{"formula": "Co₇In", "sg": "Fm3̄m", "case": "pressurized to 7.5 GPa", "xc": "PBEsol", "net magnetic moment μ [μ_B/atom]": 1.24}
{"formula": "TaCu5", "sg": "Cmmm", "xc": "r²SCAN", "computed band gap [eV]": 0.00}
{"formula": "Bi₂RuTiO₆", "sg": "R3̄m", "case": "pressurized to 4.5 GPa", "xc": "mBJ", "computed direct gap Eg,dir [eV]": 0.347}
{"formula": "rock-salt BeO", "measured": "BeO (P63mc): Young's modulus = 386 GPa (298 K); BeO (bromellite, P63mc): shear modulus = 162 GPa (298 K)", "xc": "PBEsol", "reciprocal of the direction-averaged inverse hole effective mass [m0]": 0.960, "G_VRH [GPa]": 165.4, "modulus of elasticity (Hill average) [GPa]": 407.7, "elastic stiffness c11 [GPa]": 338.4, "elastic stiffness c12 [GPa]": 211.3}